DFT results

trinickel diarsenide (Ni3As2) [#72] was studied in r²SCAN, where its shear modulus μ equals 58 GPa and its tensile modulus equals 154 GPa. Tl2Pd3Se4 [Fmmm] was studied in r²SCAN, where its density ρ equals 7.80 g/cm³, its formation energy ΔE_cp relative to the most competing phases equals 6 meV atom⁻¹ and its atomization energy per atom equals 3.39 eV/atom. Within HSE, K3Tb(PO4)2 [P21/m] is found to have a BTE-calculated a-axis lattice thermal conductivity κ_L at room temperature at the HSE06 level of 0.82 W/m-K, a bb component of the lattice thermal conductivity tensor at room temperature (BTE with HSE06 force constants) of 1.31 W/m-K, a HSE06 lattice thermal conductivity κ_lat in the c direction at room temperature from the phonon Boltzmann equation of 1.14 W/m-K, a mean free path above which phonons carry half of the heat at room temperature (Boltzmann transport, HSE06) of 8.8 nm, a direction-averaged LTC in the isotopically pure limit at room temperature (phonon BTE at the HSE06 level) of 1.09 W/m-K and a four-phonon scattering rate normalized to the total rate for heat-carrying phonons at room temperature (BTE at the HSE06 level) of 16.6 %. Mg2SnGeN4 [Pc] (temperature: 300) was studied in Boltzmann equation in r²SCAN, where its average lattice thermal conductivity at room temperature from the Boltzmann transport equation with r2SCAN equals 44.55 W/m-K, its smallest principal value of the lattice thermal conductivity tensor at room temperature calculated with the r²SCAN functional equals 42.55 W/m-K, its maximum-to-minimum directional phonon thermal conductivity ratio at room temperature from the r²SCAN functional equals 1.1, its mean fractional phonon linewidth ⟨Γ/ω⟩ at room temperature from r²SCAN equals 0.4 % and its ratio of coherence conductivity κ_c to total lattice thermal conductivity κ_L at room temperature (BTE with the r2SCAN functional) equals 0.00 %. Within r²SCAN with the gap of HSE06, with independent particles, LiLa5Si4ON10 [#1] is found to have a film extinction coefficient at 193 nm of 1.22 and a real part of the film's complex refractive index at 193 nm of 2.46. Within HSE06 with spin-orbit coupling where it matters, over all directions, Mg5SeS4 [I4/mmm] (carriers: electrons) is found to have an electron effective mass of 0.34 mₑ. BiInO2(10-11) [#194] was studied in r²SCAN+rVV10, where its work function equals 4.54 eV. MgMnN2 [R-3m] was studied in r²SCAN, where its density ρ equals 4.92 g/cm³, its formation energy ΔE_cp relative to the most competing phases equals -170 meV atom⁻¹ and its atomization energy per atom equals 4.48 eV/atom. Within r²SCAN, Ba3TiO5(101) [#140] is found to have an E_surf of 0.65 J m⁻². Within r²SCAN, ScTi2N3 [#164] is found to have a density ρ of 5.05 g/cm³, a formation energy ΔE_cp relative to the most competing phases of 0 meV atom⁻¹, an atomization energy per atom of 6.65 eV/atom and a N(E_F) of 0.32 per eV per atom. Within r²SCAN, MgHgO2 [#166] is found to have a volume per atom of 13.3 Å³/atom. Within r²SCAN, ScNiSi(101) [#62] (nonmagnetic calculation) is found to have a work function of 3.34 eV. Within r²SCAN with the gap of HSE06, with independent particles, SnGeO4 [#152] is found to have a largest principal value of the long-wavelength refractive index n_∞ of 1.76 and a Wemple–DiDomenico oscillator energy of 9.4 eV. Within r²SCAN+U, NaV3O5(PO4)2 [#33] is found to have a ΔH_f of -2.39 eV/atom. SrLaCuSi3 [#65] was studied in r²SCAN, where its density ρ equals 4.73 g/cm³, its formation energy ΔE_cp relative to the most competing phases equals 18 meV atom⁻¹, its atomization energy per atom equals 4.60 eV/atom and its N(E_F) equals 0.41 per eV per atom. Within r²SCAN, for the best-conducting or the mean polarisation, Tb2MnC4 [Ibam] (remark: above a zero of ε1 at 0.20 eV that is too damped to count) is found to have a lowest plasmon energy ħω_p (highest-conductivity or averaged polarization) of 16.87 eV. RuSeS [#198] was studied in HSE06 with spin-orbit coupling where it matters, averaged at 300 K, over all directions, where its avg. m_h* at the HSE06 level equals 2.273 mₑ. Within r²SCAN, the (11-20) surface of MnFe8 [R-3] is found to have an E_surf of 2.38 J m⁻². InGeTe [#166] was studied in r²SCAN, where its net magnetic moment μ equals 0.00 μB/atom. Within r²SCAN, HfPdAu2 [#59] is found to have a shear modulus μ of 54 GPa and a tensile modulus of 146 GPa. Within r²SCAN, with independent particles, ScNi [Pm-3m] is found to have a film extinction coefficient at 193 nm of 1.88 and a real part of the film's complex refractive index at 193 nm of 0.85. Within r²SCAN with independent particles and HSE06's gap, where absorption reaches 1 per μm, palladium phosphide sulfide (PdPS) [#60] (gap: HSE06, wavelength: 1550, thickness: 500) (remark: by direct transitions alone, 0.20 eV above the indirect gap) is found to have a photon energy at which the absorption coefficient reaches 1 μm⁻¹ of 2.00 eV. K2MnV2O7 [#113] was studied in r²SCAN+U with the gap of HSE06, with independent particles, where its film extinction coefficient at 193 nm equals 1.00 and its real part of the film's complex refractive index at 193 nm equals 1.81. Within r²SCAN, PdAu4In2 [#65] is found to have a ΔH_f of -0.24 eV/atom. Within r²SCAN+rVV10, layered perovskite Ca3Ti2O7(100) is found to have an E_surf of 1.08 J m⁻². Ba2ZnTeO6(111) [#225] was studied in r²SCAN (remark: may be polar), where its E_surf equals 1.48 J m⁻². Within r²SCAN+rVV10, the (210) surface of NbMo3 [Fm-3m] is found to have a work function of 4.11 eV. Within r²SCAN+rVV10, Er3GaS6 [Cmc21] is found to have a d_h of 0.6 pC/N, an algebraically smallest principal piezoelectric strain constant under a polar-axis field of -1.27 pC/N, a largest shear piezoelectric strain constant of 2.6 pC/N and a highest piezoelectric coupling k² for thickness-shear vibration of 0.2 %. Within r²SCAN+U, YCrO4F [#12] is found to have a calculated smallest direct gap of 2.83 eV. SrV2(P2O7)2 [#2] was studied in r²SCAN+U, where its density ρ equals 3.44 g/cm³ and its formation energy ΔE_cp relative to the most competing phases equals -20 meV atom⁻¹. CaBe2P2 [#164] was studied in r²SCAN, where its bulk modulus B_0 equals 85 GPa. Within Meep, on r²SCAN, 2H-niobium diselenide is found to have a WGP extinction ratio at 365 nm of 18.3 dB and a wire-grid transmittance T at λ = 365 nm of 72 %.